gas-phase dissociative ionization e⁻ + MoO(Me-amd)2 → MoO(Me-amd)⁺ + Me-amd + 2 e⁻, Me-amd: N,N'-dimethylacetamidinato; B2GP-PLYP-D3(BJ)//ωB97X-D3(BJ) (remark: not checked against measurements); thermodynamic threshold energy at 0 K: 11.10 eV
Al2Ca (Fd-3m, no. 227), stoichiometric composition; r2SCAN + transition-state theory with r2SCAN vibrations (remark: this method missed its lab check on diffusion in compounds; a lower path may exist); activation energy for net-transport (not tracer) diffusion of Ca at 300 °C: 2.14 eV; log10 D_Ca (cm²/s) at 100 °C, net transport, not tracer: -30.9; log10 D_Ca (cm²/s) at 300 °C, net transport, not tracer: -20.8; log10 D_Ca (cm²/s) at 400 °C, net transport, not tracer: -18.0; Arrhenius prefactor of the net-transport (non-tracer) diffusivity of Ca: 0.01 cm²/s; ΔV* for Ca diffusion (net transport, not tracer): 1.75 atomic volumes
bare TiN(100), reaction Mo(C6H6)2 → C12H11Mo* + H* (by C-H scission, on the surface's metal atoms) at a full inhibitor layer of bis(dimethylamino)dimethylsilane (bound by SiMe2(NMe2)2 → SiC4H12N* + C2H6N*; 1.1 per nm²), 1.78 nm² cell, gas at 10 Pa; transition-state theory on rev-vdW-DF2//r2SCAN+rVV10 (remark: not checked against measurements; a structure isn't fully relaxed; from a constrained structure, not a true saddle; with estimated vibrations); log10 of the reactive sticking coefficient at 250 °C: -17.6
low-density a-InGaZnO4 model with ρ = 5.53 g·cm⁻³, O atom (bonded to 1 In and 3 Zn; 3.38 Å from the defect) at an O vacancy holding one H (charge +1; as H on metal; the missing O was bonded to 2 In and 1 Zn; nearest metals In at 2.1 Å, In at 2.1 Å, Zn at 2.7 Å, Zn at 3.6 Å and Zn at 3.6 Å); LAK on r2SCAN geometries (remark: such values missed their lab check; a learned potential made the glass; the sign means little, as η is near 1); C_Q(¹⁷O): 2.55 MHz
thermal ALD Ru on Ru(10-15) (precursor Ru(C6H6)(CHD), reactant O2), doses: 10 Pa for 2 s then 100 Pa for 10 s, with 5 s purges, chd: 1,3-cyclohexadiene; a mean-field microkinetic model on optB88-vdW//rev-vdW-DF2 (worse than guessing on published processes) (remark: this model missed its lab check; every site acts as a step edge in the model; the precursor already loosens a ligand as it lands; the model has no sink for the precursor's carbon, so any that stays limits growth; saturation is unsure, as dense layers rebuild the surface; near this end, the cycles swing, perhaps falsely, and their mean is taken); minimum temperature of the ALD window, scanned from 50 to 400 °C: 275 °C
Er-doped tetragonal (P42/nmc) Hf0.5Zr0.5O2 with Er on 6.25% of cation sites and compensating vacancies on 1.56% of O sites, in-plane cell vectors of the polar phase's (111) plane scaled by +2% biaxial strain, own orientation of lowest energy, one special quasi-random Hf15Zr15Er2O63 cell; r2SCAN+rVV10 (remark: the tetragonal cell is distorted, and is tetragonal only on average); mass density: 8.202 g/cm^3; effective frequency of the polar phonons: 230 1/cm
bare TiN(100) versus amorphous Si3N4 with 4.3 NH2 and 4.3 NH per nm², initial uptake of RuO4 after the inhibitor trichloro(propyl)silane (100 Pa; a layer with a one-molecule gap in each cell wherever it stays), precursor at 10 Pa; transition-state theory on r2SCAN+rVV10 (no better than guessing on published processes) (remark: this method missed its lab check on sticking probabilities; first steps on ideal surfaces, not a film's selectivity; one patch of a glass that a learned potential made; the limits are for a further step that takes 1 s or no time; the slab has a lower form; this approach missed its lab check on selectivity; uptake on Si3N4 is rough; uptake on TiN(100) may be too high); lower limit of lg(r_TiN(100)/r_Si3N4) at 250 °C: 6.2; lower limit of lg(r_TiN(100)/r_Si3N4) at 350 °C: 5.9; log10 of the TiN(100)/Si3N4 uptake rate ratio, upper limit, at 250 °C: 7.4; log10 of the TiN(100)/Si3N4 uptake rate ratio, upper limit, at 350 °C: 8.9
V_O-2H complex in a-In2O3, Fermi level at the conduction band minimum (CBM), statistics over 7 possible electron trap sites; DFT (r2SCAN) (remark: a learned potential made the glass; not checked against measurements); fraction of sites for which q = +2 is the stable charge state: 100 %